Simulation summary

gaseous TeHPh, name: hydrido(phenyl)tellurium / r2SCAN-D4//ωB97X-D3(BJ) (remark: not checked against measurements) / vertical IE: 8.18 eV / adiabatic ionisation potential (AIP): 7.66 eV